Calculated properties

compound	system	functional	remark	U_eff = E(q+1) + E(q−1) − 2E(q) at q = +2 [eV]
N on O's site near the interface of amorphous HfO2 on amorphous SiO2	1.3 Å into the amorphous HfO2 from interface 1, at a site bonded to 3 Hf	TASK	one site in one model; includes a wider rearrangement of the stack; not converged with the cell's size; an unsure charge correction; the same calculation in HSE06 missed its lab check	1.03